Within DD-PBE0 on HSE06 geometries, a copper dopant on an yttrium site in cubic yttrium(III) oxide (charge +2, spin 1, on the Y site with 6 O at a mean 2.28 Å, about C1 symmetry, nucleus: Cu with 4 O at 1.85 to 1.90 Å, part of the defect, 3.05 Å from the atom with the most spin) (remark: transition-metal guests' couplings missed their lab check; a lower, rearranged state exists) is found to have an isotropic ⁶³Cu hyperfine coupling a of -6.55 MHz and an axial ⁶³Cu hyperfine coupling b (A∥ = a + 2b) of 3.53 MHz.
The copper-tin pair (Cu_i–Sn_Si) in diamond cubic elemental silicon (space group Fd-3m) (charge 0, spin 1/2, about C2v symmetry, nucleus: Cu with 9 Si at 2.44 to 2.79 Å and 1 Sn at 2.77 Å, part of the defect and with the most spin) was studied in DFT-HSE06 (remark: transition-metal guests' couplings missed their lab check; probably depends on the cell's size), where its isotropic ⁶³Cu hyperfine coupling a equals 1356 MHz and its axial ⁶³Cu hyperfine coupling b (A∥ = a + 2b) equals 0.24 MHz.